Calculated properties

r2SCAN+U run on NiBaF5 [P2_12_12_1], at 600 K finished: lattice thermal conductivity = 0.96 W/(m K), isotopically pure lattice thermal conductivity = 0.96 W/(m K), lattice thermal conductivity in 100 nm grains = 0.90 W/(m K), lattice thermal diffusivity = 0.33 mm²/s, isochoric heat capacity = 2.92 MJ/(m³ K), heat capacity weighted anharmonic linewidth percent of frequency = 6.8
r²SCAN run on EuK2F6 [Immm] finished: mean on site force constant (K) = 50 N/m, mean on site force constant (Eu) = 278 N/m, mean on site force constant (F) = 77 N/m
HSE06 + spin-orbit coupling run on In3BiS6 [P2_1/m], p-type transport finished: highest power factor over relaxation time (300 K) = 5.5 ×10¹⁰ W/(m K² s), highest power factor over relaxation time (600 K) = 9.5 ×10¹⁰ W/(m K² s), highest power factor over relaxation time (900 K) = 17 ×10¹⁰ W/(m K² s)
r²SCAN run on Cr4GeS8 [F-43m], at 600 K finished: cubic forces at classical thermal displacements percent of harmonic = 23, four phonon percent of heat carrying phonons scattering = 5, tunnelling percent of conductivity = 4
r²SCAN run on Ag3Hf2F14 [P-1] finished: isochoric specific heat at 298 K = 0.431 J/(g K)
r2SCAN + spin-orbit coupling run on AgCuHgSiSe4 [I-4] (remark: The undoped crystal's own electrons and holes change the coefficient by 10 μV/K or more up to 10¹⁸ per cm³ at 300 K, up to 10¹⁹ at 600 K and up to 10²⁰ at 900 K, and the second set's often at heavier doping and lower temperature too. Those values, of which some even have their sign reversed, hang on the gap, and on giving electrons and holes the same relaxation time. r2SCAN usually makes a gap too narrow. HSE06 gives these bands a gap of 0.80 eV) finished: undoped Seebeck coefficient (a, 300 K) = -209 μV/K, undoped Seebeck coefficient (a, 600 K) = -114 μV/K, undoped Seebeck coefficient (a, 900 K) = -112 μV/K, undoped Seebeck coefficient (c, 300 K) = -193 μV/K, undoped Seebeck coefficient (c, 600 K) = -99 μV/K, undoped Seebeck coefficient (c, 900 K) = -71 μV/K
r²SCAN run on La4MnOS6 [P63mc], at 300 K finished: frequency below which heat is carried in 100 nm grains (50%) = 57 cm-1, frequency below which heat is carried in 100 nm grains (90%) = 199 cm-1
r2SCAN+U run on LaCrF6 [Fm-3m] (remark: has imaginary modes) finished: most imaginary phonon frequency = -26 cm-1, highest phonon frequency = 645 cm-1, highest longitudinal phonon frequency at gamma = 633 cm-1